tetragonal V2MoMn [P4/mmm]
functional: AM05
N(E) within ~0.4 eV of EF: 0.683 states/eV per atom

ZrScRh10 [C2/m], -0.75% uniaxial strain along [100]
functional: HISS
N(E) within ~0.4 eV of EF: 0.651 states/eV per atom
E(ε) − E(0): 0.511 meV per atom
uniaxial normal stress (compression negative): -1.676 GPa

orthorhombic ZrMn2Co2Cu [Imm2]
functional: DFT-LDA
remark: not the ground state
N(E) within ~0.4 eV of EF: 1.262 states/eV per atom
spin polarisation in the vicinity of the Fermi level: 11.63 %
maximum site-projected spin moment: 0.985 μB

orthorhombic ordered PtGe0.5Si0.5 [Pmn2_1], cell parameters taken from Ni2GeSi
functional: AM05
N(E) within ~0.4 eV of EF: 0.203 states/eV per atom

orthorhombic Si5C3Sn2 [Imm2]
functional: AM05
N(E) within ~0.4 eV of EF: 0.262 states/eV per atom

monoclinic La2AuZnAg2 [Cm]
functional: HSE03
N(E) within ~0.4 eV of EF: 0.636 states/eV per atom

orthorhombic Hf2ZrPt3Ni3Zn3 [Imm2]
functional: GGA-PBEsol
N(E) within ~0.4 eV of EF: 0.611 states/eV per atom
highest Gamma-point phonon wavenumber of the calculated cell: 213.4 1/cm

orthorhombic ordered Sc2In0.5Al0.5 [Amm2]
functional: DFT-LDA
N(E) within ~0.4 eV of EF: 1.188 states/eV per atom